Computed values

crystal & case & theory & remark & result \\
\hline
adsorbed Ni(CH$_2$CHCH$_2$)$_2$ + adsorbed H → adsorbed Ni(CH$_2$CHCH$_2$) + adsorbed CH$_3$CHCH$_2$ on Si-terminated NiSi$_2$(111) & - & harmonic transition-state theory on RPBE//rev-vdW-DF2 & the saddle is only one stage's, and another may be higher; DFT didn't follow the whole path & log10 of the forward rate constant in site⁻¹ s⁻¹ at 200 °C and unit coverages 7.4; log10 of the forward rate constant in site⁻¹ s⁻¹ at 300 °C and unit coverages 8.5; log10 of the forward rate constant in site⁻¹ s⁻¹ at 400 °C and unit coverages 9.3; log10 of the reverse rate coefficient in s⁻¹ per surface site at 300 °C, for unit coverages of the reacting species 2.2 \\
amorphous Si$_3$N$_4$ with 4.3 NH$_2$ and 4.3 NH per 100 Å² of surface & reaction Mo(C6H6)2 → Mo(C6H6)* + C6H6, 1.16 nm² cell & optB88-vdW//r²SCAN+rVV10 & not checked against measurements; a structure isn't fully relaxed; its edge-sharing tetrahedra may be unusually reactive; one patch of a glass that a learned potential made; the slab has a lower form & ΔE, separated reactants → adsorbed products 0.13 eV; ΔE$_{rxn}$ (separated reactants → separated products) 0.74 eV \\